In4AuTi5 (space group P4/mmm) was studied in r2SCAN meta-GGA, where its Ti–Au nearest-neighbor distance equals 2.84 Å, its shortest In–In distance equals 2.97 Å and its shortest Ti–Ti distance equals 2.97 Å. Within r2SCAN+rVV10, SnPb2BaBr8 (space group P2/m) is found to have a Sn–Br nearest-neighbor distance of 2.95 Å, a Pb–Br nearest-neighbor distance of 3.01 Å and a Ba–Br nearest-neighbor distance of 3.19 Å. CuCa5O6 (space group C2/m) was studied in r2SCAN+U, where its Cu–O nearest-neighbor distance equals 2.07 Å and its Ca–O nearest-neighbor distance equals 2.30 Å. ordered Ba3PtI0.5Br1.5 (space group C2/m) was studied in r2SCAN+rVV10, where its Ba–Pt nearest-neighbor distance equals 2.98 Å, its Ba–Br nearest-neighbor distance equals 3.30 Å and its Ba–I nearest-neighbor distance equals 3.46 Å. Within r2SCAN+U+rVV10, KTlCo2Cl6 (space group C2/c) is found to have a Co–Cl nearest-neighbor distance of 2.23 Å, a K–Cl nearest-neighbor distance of 2.97 Å and a Tl–Cl nearest-neighbor distance of 3.15 Å. Within r2SCAN meta-GGA, GaScSr (space group P4/nmm) is found to have a Sc–Ga nearest-neighbor distance of 2.81 Å and a Sr–Ga nearest-neighbor distance of 3.23 Å. Within r2SCAN+rVV10, KRhNpSe3 (space group P21/m) is found to have a Rh–Se nearest-neighbor distance of 2.45 Å, a Np–Se nearest-neighbor distance of 2.84 Å and a K–Se nearest-neighbor distance of 3.28 Å. Within r2SCAN+rVV10, C14H9BrN2O2 (space group P21) is found to have a H–O nearest-neighbor distance of 0.99 Å, a C–H nearest-neighbor distance of 1.08 Å, a C–N nearest-neighbor distance of 1.31 Å, a C–O nearest-neighbor distance of 1.34 Å, a shortest C–C distance of 1.38 Å and a C–Br nearest-neighbor distance of 1.90 Å. PtBa2Si3 (space group Fmmm) was studied in r2SCAN meta-GGA, where its Pt–Si nearest-neighbor distance equals 2.41 Å and its Ba–Si nearest-neighbor distance equals 3.47 Å. Nb2Mn3Co3O16 (space group P1) was studied in r2SCAN+U, where its Co–O nearest-neighbor distance equals 1.86 Å, its Mn–O nearest-neighbor distance equals 1.86 Å and its Nb–O nearest-neighbor distance equals 1.88 Å. Within r2SCAN meta-GGA, Ga4InIr3Sr2 (space group P-4m2) is found to have an Ir–Ga nearest-neighbor distance of 2.52 Å, an In–Ga nearest-neighbor distance of 2.67 Å and a Sr–Ga nearest-neighbor distance of 3.27 Å. Ir3NbTa2 (space group Imma) was studied in r2SCAN meta-GGA, where its Ta–Ir nearest-neighbor distance equals 2.67 Å and its shortest Nb–Nb distance equals 2.75 Å. Within r2SCAN meta-GGA, NiNbSrAs2 (space group I-4m2) is found to have a Nb–As nearest-neighbor distance of 2.51 Å, a Ni–As nearest-neighbor distance of 2.51 Å and a Sr–As nearest-neighbor distance of 3.32 Å. Within r2SCAN meta-GGA, Ru2Mo3N (space group P4_132) is found to have a Mo–N nearest-neighbor distance of 2.12 Å and a shortest Ru–Ru distance of 2.53 Å. SrFeGaP (space group P4/nmm) was studied in r2SCAN meta-GGA, where its Fe–P nearest-neighbor distance equals 2.31 Å, its shortest Ga–Ga distance equals 2.71 Å and its Sr–P nearest-neighbor distance equals 3.12 Å. Within r2SCAN meta-GGA, RhMn2V (space group P4/mmm) is found to have a Mn–Rh nearest-neighbor distance of 2.61 Å and a V–Mn nearest-neighbor distance of 2.61 Å.